First-principles data

Crystal & Symmetry & System & Theory & Surface formation energy [J/m²] \\
\hline
AlPb intermetallic & C2/m, monoclinic & (100) facet, 5.3 Å thick film & MACE-MPA-0 (machine-learned potential) & 0.37 \\